{"compound": "CrHfCN", "space_group": "Cm", "method": "MACE-MPA-0 (machine-learned potential)", "B0 [GPa]": 235}